Computed values

crystal	system	functional	remark	result
a-SiO₂ slab with a surface OH concentration of 4.1 per nm²	reaction (O)2AlCl* + H2O → (O)2Al(OH)* + HCl (co-reactant's ligand exchange; following O-H* + AlCl3 → O-AlCl2* + HCl and then O-H* + O-AlCl2* → (O)2AlCl* + HCl; the grafted Al is bonded to two O and one OH of the surface), slab area 1.45 nm² per cell	HSE06-D3(BJ)//r²SCAN+rVV10	one patch of a glass that a learned potential made	calculated thin-slab band gap including surface states before the reaction 6.75 eV; slab HOMO energy vs. vacuum before reaction -8.94 eV; slab LUMO energy relative to vacuum before the reaction step -2.19 eV; calculated E_gap (thin slab, incl. surface states, after reaction, any gas product removed) 7.20 eV; highest occupied level of the slab relative to the vacuum level after the reaction and removal of any gaseous product -9.23 eV; vacuum-aligned lowest empty level of the slab after reaction and purge of any gaseous product -2.03 eV
β-Si3N4(0001) with 6.0 NH2 and 6.0 NH per nm²	reaction N-H* + B(OMe)3 → N-B(OMe)2* + MeOH (first ligand exchange), 1.50 nm² cell	HSE06-D3(BJ)//r²SCAN+rVV10	-	calculated thin-slab band gap including surface states before the reaction 4.14 eV; slab HOMO energy vs. vacuum before reaction -4.86 eV; slab LUMO energy relative to vacuum before the reaction step -0.72 eV; calculated thin-slab Eg at the TS including surface states 4.61 eV; calculated E_gap (thin slab, incl. surface states, after reaction, any gas product removed) 4.23 eV; highest occupied level of the slab relative to the vacuum level after the reaction and removal of any gaseous product -4.95 eV
Si0.5Ge0.5(100)-(2×1), with one F on each dimer atom	etch step (*Si)GeF3 + *Ge-F → *Si + *Ge + GeF4(g) (GeF4 leaving, with a neighbour's F; once the site has reacted with 2 F2), at the Ge that starts bonded to F at 1.70, F at 1.76, F at 1.76, F at 2.27 and Si at 2.37 Å, whose 2.37 Å bond breaks, 1.22 nm² cell	HSE06-D3(BJ)//r²SCAN+rVV10	its k-points omit Γ, so the gap may be too wide; one random arrangement of the alloy; the saddle covers only a later part of the step	calculated Eg of the thin slab at the TS, surface states included 1.13 eV
Si(110), with one H on each top Si atom	reaction Si-H* + Si2Cl6 → Si-Si(SiCl3)Cl2* + HCl (ligand exchange on a hydrogen-ended surface; SiCl3 = trichlorosilyl), 1.25 nm² cell	HSE06-D3(BJ)//r²SCAN+rVV10	its k-points omit Γ, so the gap may be too wide	calculated thin-slab band gap including surface states before the reaction 2.51 eV; slab HOMO energy vs. vacuum before reaction -5.53 eV; slab LUMO energy relative to vacuum before the reaction step -3.02 eV; calculated thin-slab Eg at the TS including surface states 2.32 eV; calculated E_gap (thin slab, incl. surface states, after reaction, any gas product removed) 2.48 eV; highest occupied level of the slab relative to the vacuum level after the reaction and removal of any gaseous product -6.04 eV